Simulation summary

D022 VPd3, +4.5% shear deformation between [100] and [001] by PBEsol => calculated band gap 0.0 eV